bismuth(III) sulfide in R3̄m, rhombohedral by r2SCAN+rVV10 => net spin moment 0.00 μB/atom
K₃MnGa₂O₆(OH)₄ in C2, monoclinic by HSE06 => computed Eg (direct) 2.00 eV, computed band gap in the presence of spin-orbit coupling 2.00 eV
CuS2 in P2/m by r2SCAN+rVV10 => D_calc 4.27 g cm⁻³, cohesive energy (E_coh) 3.61 eV per atom, DOS at EF 0.419 per eV per atom [measured: CuS2 (pyrite type, Pa-3): density 4.24 g/cm³]
Nb2SeS2 in P-3m1 by r2SCAN+rVV10 => formation enthalpy -1.01 eV per atom
Ba₂MoN₂ (barium molybdenum nitride) in Cmcm, orthorhombic by r²SCAN => formation enthalpy -0.61 eV per atom
Sr3BiO5 in P1 by r²SCAN => volume per atom 17.2 A^3/atom
Mn₂VI₆ (manganese vanadium iodide) in Pnnm, orthorhombic by HSE06 => computed bandgap 3.12 eV
Ca2MoO4 in Pbca by r2SCAN+U => G-modulus 58 GPa, modulus of elasticity 154 GPa